Compound, Case, Theory, Remark, ETS − E(gas-phase reactant) [eV]
reaction Rh(CH2CHCHCH2)(Cp)* → Rh(CH2CHCCH2)(Cp)* + H* on Rh(111) precovered with 12.7 H per nm², 1.57 nm² cell, optB88-vdW//rev-vdW-DF2, "the same calculation in rev-vdW-DF2 missed its lab check on clean surfaces' barriers; the barrier may be too high, as the path starts above the reactants' lowest state", -0.26
decomposition of surface-bound SiH(CH3)3 to surface-bound Si(CH3)3 and H on Ru(0001) with 11.8 coadsorbed F atoms per nm², 1.02 nm² cell, RPBE//rev-vdW-DF2, "the barrier may be too high, as the path starts above the reactants' lowest state; any barrier to entering the layer is left out", 1.95
N2H4* → NH2NH* + H* on Mo(110) already carrying 3.6 × 10¹⁴ PF3/cm², 1.12 nm² cell, rev-vdW-DF2, "this method missed its lab check on clean surfaces' barriers; the barrier may be too high, as the path starts above the reactants' lowest state; any barrier to entering the layer is left out", -1.50
dissociative step O2* → 2 O* on the Ir(111) slab precovered to 1.9 hfac nm⁻², "1.61 nm² cell, hfac: hexafluoroacetylacetonate", optB88-vdW//rev-vdW-DF2, the same calculation in rev-vdW-DF2 missed its lab check on clean surfaces' barriers; any barrier to entering the layer is left out, -1.38
reaction Cu(dmap)2* → Cu(CH3N(CH2)CH2CH(CH3)O)(dmap)* + H* on Al/Cu-terminated θ-CuAl2(101), dmap: 1-dimethylamino-2-propoxide, rev-vdW-DF2, this method missed its lab check; it probably has a faster way to split, -2.10
the reaction Ni(EtCp)2* → Ni(cyclo[C(CHCH3)CHCHCHCH])(EtCp)* + H* on Ni/Si-terminated NiSi(111) precovered with 1.3 (EtCp) per nm², 1.54 nm² cell, rev-vdW-DF2, this method missed its lab check on clean surfaces' barriers; any barrier to entering the layer is left out, -1.22
AlI3* → AlI2* + I* on Al/Ni-terminated NiAl(110) with 8.5 preadsorbed CO per nm², 0.94 nm² cell, RPBE//rev-vdW-DF2, any barrier to entering the layer is left out, 2.00